Computed values

formula & case & theory & remark & initial-state Bader charge of Si (no core hole) [e] & Bader atomic charge q(Si) in the core-hole final state, hole charge counted [e] \\
\hline
H/Si(110) (1 ML, one H on each top Si) & surface Si atom (bonded to H and 2 Si, and to O of the adsorbate; 1.3 Å above the adsorbate-free surface's top heavy atom) beside reacted H2O2 (split into 2 × OH (on Si)), coverage 0.80 per nm² & r²SCAN on r²SCAN+rVV10 geometries & other products may be lower & 1.51 & 0.51 \\